compound & system & functional & remark & ¹⁷O quadrupolar coupling constant C_Q [MHz] \\
\hline
low-density a-InGaZnO₄ model with ρ = 5.24 g·cm⁻³ & O atom (bonded to 1 In, 1 Ga and 1 Zn at 1.84 to 2.05 Å), defect-free, quenched sample 7 & r2SCAN with semicore states & such values missed their lab check; a learned potential made the glass & 4.83 \\